Simulation summary

compound & symmetry & method & calculated lowest direct bandgap [eV] & renormalisation factor Z at the valence-band maximum & Z_CBM & bandgap calculated with spin–orbit coupling (SOC) [eV] & calculated min. direct gap (incl. SOC) [eV] \\
\hline
Zn3La3Ge2SbO14 & #150 & GW (G0W0@r2SCAN) & 5.51 & 0.78 & 0.84 & 5.44 & 5.51 \\